DFT results

According to DFT (PBE), CaPCl (space group I4mm) (remark: doubtful: it includes the strain energy of another functional's geometry) has an energy of formation of -0.86 eV per atom.